Simulation summary

crystal; symmetry; case; theory; result
orthorhombic Ag1 Bi1 K2; Cmcm; +1.5% [100] uniaxial strain; DFT-PBE; "a-axis length 10.95 Å; length of lattice vector b 8.454 Å; c-axis length 6.465 Å; ρ 4.385 g/cm³; avg. NN distance r_NN 3.265 Å; minimum distance from Bi to its nearest neighbors 2.819 Å"
orthorhombic O9 Sr3 Ti2 Zr1; Cmmm; -2.25% biaxial strain parallel to (001), zero out-of-plane strain; rigid-ion Morse (force field); "elastic strain energy 18.16 meV/atom; avg. in-plane stress (+ = tension) -10.74 GPa"